crystal; space group; system; method; remark; top optical phonon [cm-1]
In2ZnLi2Se4S; Cm; -; GGA-PBEsol; without LO-TO splitting; 395
Pb2Ge3C; Imm2; -; GGA-PBEsol; without LO-TO splitting; 607
PbCoRuO6; P312; at 6 GPa; r²SCAN; without LO-TO splitting; 683
Ru4WSc3; P4/mmm; -; HSE; without LO-TO splitting; 319
ordered Ta0.5Nb0.5SbO5; Amm2; -; HISS; without LO-TO splitting; 1038
GaAuPdCa; R3m; -; PET-OMAD-S (machine-learned potential); without LO-TO splitting; 200
ordered Hg0.5Zn0.5S0.75Te0.25; P3m1; -; MACE-MPA-0 (machine-learned potential); without LO-TO splitting; 294
ordered Mg0.6Zn0.4O; R-3m; -; rigid-ion Morse (force field); without LO-TO splitting; 722
GeCu2O4; C2/c; +2.4% [100] uniaxial strain; GGA-PBEsol; without LO-TO splitting; 712
Ti4LiCu; Cmmm; -; PET-OMat-S (machine-learned potential); without LO-TO splitting; 440
α-bismuth trioxide; P21/c; under biaxial strain of +1.6% in the (001) plane, other dimensions fixed; r²SCAN; without LO-TO splitting; 546
Sn2CN4; Aea2; -; GGA-PBEsol; without LO-TO splitting; 2157
AuAg2; I4/mmm; under biaxial strain of +3% in the (001) plane, other dimensions fixed; HSE; without LO-TO splitting; 122
TaMoCo2; Cmmm; -; MACE-MPA-0 (machine-learned potential); without LO-TO splitting; 206
RuBa2H6; Fm-3m; -; PET-OMAD-S (machine-learned potential); without LO-TO splitting; 1722
ordered AlP0.4As0.6; R3m; -; GGA-PBEsol; without LO-TO splitting; 449